Simulation summary

r2SCAN+rVV10 run on HfF4 on dehydrated amorphous SiO2 with strained, exposed Si and 1.4 free OH/nm², adsorbed without dissociation, 0.69/nm² (remark: partly dissociated, with a bond stretched by over 18%; one small patch, and a learned potential made the glass; the surface is metastable, as it has a lower form; at best metastable, as a reacted form is lower in r2SCAN+rVV10) finished: shortest Hf-O bond length between adsorbate and surface = 2.21 Å, shortest F-Si bond length between adsorbate and surface = 1.67 Å, largest-magnitude change in Hf-F bond length on adsorption (signed) = 0.444 Å